At the DFT-r2SCAN level, cleavage along the (100) plane of germania in P4_2/mnm, tetragonal (rutile prototype, Strukturbericht C4) (remark: this method missed its lab check; leaves out plastic flow and lattice trapping) shows a Griffith mode-I fracture toughness (lowest over the crack front's directions) of 0.89 MPa m^0.5 and a Griffith mode-I fracture toughness (highest over the crack front's directions) of 0.90 MPa m^0.5.